DFT results

The (201) surface of K2Sn2O3 (I213) was studied in DFT (r2SCAN), where its surface energy σ equals 0.59 J/m2. The (301) surface of YPd2Si (Pnma) was studied in DFT-PBEsol, where its surface energy σ equals 1.63 J/m2. The (20-21) surface plane of intermetallic SrPd5 (P6/mmm, No. 191) was studied in DFT (r2SCAN), where its surface energy σ equals 1.37 J/m2. Within DFT (r2SCAN), the (100) surface plane of intermetallic SrZn12 (Ima2, No. 46) is found to have a surface energy σ of 1.02 J/m2. Within DFT (r2SCAN), the (100) surface of Cs2Cu4ScReTe4Se4 (C2) is found to have a surface energy σ of 0.24 J/m2. Within DFT (r2SCAN), the (011) surface of Cs24Sn7As2Te23 (P1) (remark: may be polar) is found to have a surface energy σ of 0.20 J/m2. The (130) surface plane of Ti4GaN2 (titanium gallium nitride) (Cmcm, No. 63) was studied in DFT (r2SCAN), where its surface energy σ equals 1.82 J/m2. The (001) surface plane of Y6N2H4As5 (C2/m, No. 12) was studied in r²SCAN+D4, where its surface energy σ equals 0.11 J/m2. Within DFT (r2SCAN), the (11-20) surface plane of Co8V5Ti3Li3Si8 (R3m, No. 160) (non-spin-polarized) is found to have a surface energy σ of 2.49 J/m2. The (20-1) surface plane of Al4CaSiN6 (P21, No. 4) was studied in DFT (r2SCAN), where its surface energy σ equals 1.77 J/m2. The (0001) surface of Hf2Zr3N6 (P-3m1) was studied in DFT (r2SCAN), where its surface energy σ equals 0.68 J/m2. The (111) surface plane of Ir2Si2O7 (C2/m, No. 12) was studied in DFT (r2SCAN), where its surface energy σ equals 1.29 J/m2.